Simulation summary

transition-state theory on optB88-vdW//r²SCAN+rVV10 (no better than guessing on published processes) predicts that the initial uptake of (cyclopentadienyl)trimethoxohafnium with no inhibitor on bare Cu(111) versus β-Si3N4(0001) with 6.0 OH and 6.0 NH per nm² (precursor at 10 Pa) (remark: r2SCAN+rVV10 missed its lab check on sticking probabilities; first steps on ideal surfaces, not a film's selectivity; the limits are for a further step that takes 1 s or no time; the slab has a lower form; this approach missed its lab check on selectivity) has a lower limit of log10(uptake rate on Cu(111) / uptake rate on hydroxylated Si3N4) at 150 °C of -5.4 and a lower limit of log10(uptake rate on Cu(111) / uptake rate on hydroxylated Si3N4) at 350 °C of -6.8.